Computed values

With HSE06 hybrid DFT, we obtain for a film, in (110) orientation, of barium zinc germanide (Ba3Zn2Ge4) (ca. 8 Å thick, in the ordered crystal's own setting, outermost Zn sites occupied by Cd) a calculated E_g of 0.00 eV.

Calculations on a film, in (100) orientation, of MgAgCu2 intermetallic (~10 Å thick ({110} of the parent tetragonal lattice)) with HSE06 hybrid DFT yield a N(E) within ~0.2 eV of E_F of 0.355 states/eV per atom.

With MACE-MPA-0 (machine-learned potential), we obtain for tetragonal strontium iron rhodium phosphide (SrFeRhP2) (I-4m2, #119) an elastic constant C44 of 21.10 GPa, a Poisson's ratio (Hill) of 0.315, a longitudinal sound velocity v_l (polycrystalline) of 4.744 km/s, a transverse elastic wave velocity in the polycrystal of 2.464 km/s and a Debye temperature (elastic) of 314.8 K.

Calculations on a neutral oxygen-site vacancy (V(O)) (site 1 of 2) in rhombohedral magnesium iron tantalum oxide (Mg2FeTaO6) (R3, #146) (simulation box of 40 atoms) with r2SCAN meta-GGA (remark: not the ground state) yield a mean outward relaxation of the nearest neighbours around the defect of 0.120 Å and a largest host-atom relaxation distance of 0.313 Å.